First-principles data

compound  space group  theory  density of states within about 0.4 eV of the Fermi level [states/eV per atom]
Hf3Zr3CN5  P2/m  PBE  0.284